{"formula": "Ca₂YS₃", "sg": "P-3m1", "case": "under uniaxial strain of +3% in the [0001] direction", "xc": "mBEEF", "near-Fermi-level density of states (DOS, window half-width ≈ 0.2 eV) [states/eV per atom]": 0.226, "E(ε) − E(0) [meV atom⁻¹]": 6.157, "tension-positive uniaxial stress [GPa]": 2.876}